Calculated properties

| crystal | space group | system | theory | remark | result |
|---|---|---|---|---|---|
| Ta | Im-3m | Ru randomly substituted for Ta, c = 6.0/100 per lattice site | PBEsol | - | crystal density 17.0 g/cm³; relative volume difference from the pristine crystal with the same number of sites (uncertain by 0.5 percentage points or more) -1.8 % |
| solid Ru(C17H29)(CO)2H (C17H29 has SMILES CC(C)c1c[c-](C(C)C)c(C(C)C)c1C(C)C) | - | molecular crystal, space group C2/c, 4 formula units per primitive cell, an ordered model of a disordered crystal | rev-vdW-DF2 | - | ρ_calc 1.404 g/cm³; lattice parameter (unique axis) 15.895 Å; lowest optical phonon frequency ω_opt(Γ) 32 cm^-1 |
| solid Fe(C8H13O3)3 (C8H13O3 has SMILES CC([O-])=CC(=O)OC(C)(C)C) | - | 4 formula units per primitive cell of the P21/c molecular crystal | rev-vdW-DF2 | - | ρ_calc 1.334 g/cm³; lattice parameter (unique axis) 15.914 Å |
| Al3Zr | Pm-3m | atomic site-swapping disorder, long-range order parameter S = 0.00, with 1 fully ordered and 0 fully disordered | PBEsol | the lattice partly rebuilt itself on relaxing; a cell changed shape, which a film might not allow | crystal density 4.01 g/cm³; relative volume difference from the pristine crystal with the same number of sites (uncertain by 0.5 percentage points or more) 5.4 % |
| solid La(C5HMe4)3 (C5HMe4 has SMILES Cc1c(C)c(C)[cH-]c1C) | - | molecular solid, R-3, 2 f.u. per primitive cell, assumed isostructural with the cerium analogue | rev-vdW-DF2 | - | ρ_calc 1.442 g/cm³; lattice constant a 15.625 Å; lattice constant c 16.417 Å; lowest optical phonon frequency ω_opt(Γ) 30 cm^-1 |
| Nb3Al | Pm-3n | atomic site-swapping disorder, long-range order parameter S = 0.00, with 1 fully ordered and 0 fully disordered | PBEsol | - | crystal density 7.23 g/cm³; relative volume difference from the pristine crystal with the same number of sites (uncertain by 0.5 percentage points or more) 1.9 % |
| solid Fe(C17H29)(P5) (C17H29 has SMILES CC(C)(C)c1cc(C(C)(C)C)[c-](C(C)(C)C)c1) | - | 4 formula units per primitive cell of the P21/c molecular crystal | rev-vdW-DF2 | - | ρ_calc 1.425 g/cm³; lattice parameter (unique axis) 25.347 Å |
| wurtzite GaN with Mg on 37.5% of the cation sites and Mo on 12.5% of the cation sites | - | stress-free, one quasi-random Ga24Mg18Mo6N48 cell | r2SCAN+rVV10 | - | crystal density 4.766 g/cm³ |